Calculated properties

At the PET-OMat-S (machine-learned potential) level, tetragonal CaCrMnP2 in I-4m2 shows a G_H of 53.34 GPa, a VRH-averaged elastic modulus E of 121.1 GPa, an elastic constant C11 of 163.2 GPa, an elastic constant C12 of 54.37 GPa, an elastic constant C13 of 31.72 GPa and an elastic constant C33 of 45.11 GPa.